Calculated properties

wurtzite AlN co-doped with Ca (16.7% of cation sites) and Zr (16.7% of cation sites), (0001) growth plane, +2% biaxial strain, disorder represented by a single quasi-random Al32Ca8Zr8N48 supercell / r2SCAN+rVV10 / average effective coordination number of N: 3.5 / mean bond length of nitrogen atoms: 1.964 angstrom
planar-constrained hexagonal h-Al0.67Sc0.33N with 4.17% of the cations replaced by La, no applied stress, one SQS realization with cell contents Al30Sc16La2N48 / r2SCAN+rVV10 / average effective coordination number of N: 4.3 / mean bond length of nitrogen atoms: 2.023 angstrom